Computed values

| formula | system | theory | remark | log10 of the reaction probability per collision (250 °C) |
|---|---|---|---|---|
| bare Co(0001) | reaction CoCp2 → C10H9Co* + H* (by C-H scission; CoCp2 = bis(cyclopentadienyl)cobalt) at a full inhibitor layer of aniline (bound by aniline → C6H6N* + ½ H2; 2.0 per nm²), 1.47 nm² cell, gas at 10 Pa | transition-state theory on rev-vdW-DF2//r2SCAN+rVV10 | not checked against measurements; an unconfirmed saddle; the inhibitors move aside, over an unknown barrier; with estimated vibrations | -5.4 |